{"compound": "N2O on α-cristobalite SiO2(101) with 4.9 single silanols per nm²", "system": "associative (non-dissociative) adsorption at 0.61 nm⁻²", "method": "rev-vdW-DF2//r²SCAN+rVV10", "remark": "the same calculation in r2SCAN+rVV10 missed its lab check", "adsorption energy, defined as E(adsorbate/surface) − E(surface) − E(free adsorbate) [eV]": -0.22}
{"compound": "adsorbed CF2 on amorphous Al2O3 at an OH coverage of 7.2 groups per nm²", "system": "associative (non-dissociative) adsorption at 0.90 nm⁻²", "method": "RPBE-D3//r²SCAN+rVV10", "remark": "not checked against measurements; one small patch, and a learned potential made the glass; the surface is metastable, as it has a lower form; at best metastable, as a reacted form is lower in r2SCAN+rVV10; a bond of the surface opens", "adsorption energy, defined as E(adsorbate/surface) − E(surface) − E(free adsorbate) [eV]": -0.91}